Computed values

Formula & Space group & System & Theory & Remark & Result \\
\hline
FrGaSSe & P-1 & (100) surface, 5.5 Å film & HLE16 & - & conduction band minimum below the vacuum level 2.54 eV \\
AlIn$_2$N$_6$Sc$_3$ & P2/m, #10 & neutral missing indium atom (V$_{\mathrm{In}}$), 24 atoms per supercell & HSE06 hybrid DFT & doubtful: the moment doesn't fit the electron count, so bands are partly filled on this k-mesh & theoretical largest energy gap near the Fermi level 0.943 eV; theoretical energy gap between occupied and unoccupied states 0.000 eV; net magnetic moment of the simulation cell (spin only) 2.75 Bohr magnetons; max. atomic spin moment m$_s$ 0.409 Bohr magnetons \\
AuInSn & F$\bar{4}$3m, #216 & (110)-oriented surface, 4.7 Å thin film & DFT (PBEsol) & doubtful & D(E) averaged from about 0.2 eV below to about 0.2 eV above E$_F$ 0.589 states/eV per atom \\
YMn2Si2 & I4/mmm & Ga substituting for Si, 10% Ga & DFT (PBEsol) & - & D(E) averaged from about 0.4 eV below to about 0.4 eV above E$_F$ 0.641 states/eV per atom; spin polarization around the Fermi energy -9.38 %; net magnetic moment of the simulation cell (spin only) 17.56 Bohr magnetons; max. atomic spin moment m$_s$ 1.923 Bohr magnetons \\
ordered Cd$_{0.75}$Zn$_{0.25}$Se$_{0.5}$Te$_{0.5}$ & Amm2, #38 & neutral antisite zinc on the tellurium sublattice (Zn$_{\mathrm{Te}}$), 32 atoms per supercell & HISS & - & theoretical largest energy gap near the Fermi level 1.363 eV; theoretical energy gap between occupied and unoccupied states 1.363 eV \\
ordered Ga$_{0.75}$Al$_{0.125}$In$_{0.125}$As$_{0.875}$Sb$_{0.125}$ & Cm, #8 & - & PET-OMAD-S (machine-learned potential) & - & formation energy -0.27 eV atom⁻¹ \\
Ta4AuSiC2 & P-6m2 & (11-20) surface, 6.3 Å film & r2SCAN meta-GGA & - & D(E) averaged from about 0.2 eV below to about 0.2 eV above E$_F$ 0.454 states/eV per atom \\
Rh$_2$SnTi & I4/mmm, #139 & (100)-oriented surface, 4.1 Å thin film & DFT (PBEsol) & - & surface energy 1.99 J m⁻² \\
TiCoSi & P-62m & Pt substituting for Si (next to 3 Co and 6 Ti), 1 in 9 & r2SCAN meta-GGA & doubtful: the average over energy may be far from the value at the Fermi level itself, and can even change the other way & D(E) averaged from about 0.4 eV below to about 0.4 eV above E$_F$ 0.669 states/eV per atom \\
Ag$_5$F$_6$ & C2/m, #12 & (010)-oriented surface, 14.6 Å thin film & DFT (PBEsol) & - & vacuum work function 5.64 eV \\
YTaGe & P4/nmm & - & r2SCAN meta-GGA & - & length of lattice vector a 4.030 angstrom; c-axis length 7.785 angstrom; density 8.998 g/cm³; nearest-neighbor distance averaged over all atoms 2.841 angstrom; minimum distance between any two atoms 2.782 angstrom \\
Nb$_2$PtS$_6$ & - & neutral missing niobium atom (V$_{\mathrm{Nb}}$) in a sheet, 27 atoms per supercell, pure elements as reference & DFT (PBEsol) & - & formation energy 6.45 eV \\
TiS2 & I41/amd & Ru substituting for Ti, 1 in 8 & r2SCAN meta-GGA & doubtful: the moment doesn't fit the electron count, so bands are partly filled on this k-mesh & net magnetic moment of the simulation cell (spin only) 1.752 Bohr magnetons; max. atomic spin moment m$_s$ 1.033 Bohr magnetons \\
La3GaAl4O12 & Cm & - & DFT (PBEsol) & - & K$_0$ 117 GPa \\
C$_2$N$_3$OZr$_6$ & C2/m, #12 & - & HSE06 hybrid DFT & - & V/N 12.2 Å³/atom \\
O$_7$Sc$_2$Zr$_2$ & C2/m, #12 & (010)-oriented surface, 4.4 Å thin film & DFT-LDA & - & theoretical minimum vertical band gap 3.374 eV \\
Br$_6$HfLi$_2$ & P$\bar{3}$1m, #162 & 2D form, 1 monolayer & r2SCAN+rVV10 & - & theoretical minimum vertical band gap 3.910 eV \\
Ge$_3$HfPd$_3$Sc$_2$ & Amm2, #38 & (010)-oriented surface, 17.4 Å thin film & rev-vdW-DF2 & - & vacuum work function 3.69 eV \\
CZr$_3$ & - & (11$\bar{2}$0) slab, ca. 8 Å thick, outermost zirconium exchanged for tantalum & r2SCAN meta-GGA & - & D(E) averaged from about 0.2 eV below to about 0.2 eV above E$_F$ 1.072 states/eV per atom \\
LaScAgGa & - & (110) film, about 13 Å thick, with In for the outermost Ga & HSE06 hybrid DFT & - & vacuum work function 3.23 eV \\
SnSb2Te4 & R-3m & Mo substituting for Sn, 1 in 4 & vdW-DF2 & doubtful: it includes the strain energy of another functional's geometry & energy of substitution 1.80 eV \\
Cu2GeSe3 & Cmc21 & (100) surface, 17.5 Å film & MS-PBEl & - & E$_{vac}$ − E$_{VBM}$ 4.65 eV \\
ordered Cs$_{0.25}$K$_{0.25}$Rb$_{0.5}$CaAs & I4mm, #107 & - & r2SCAN-L & - & median photon energy of the optical transitions 3.916 eV \\
B$_3$Br$_2$ClO$_9$Sn$_6$ & R3, #146 & - & MGGAC & - & CBM effective mass 0.83 m0 \\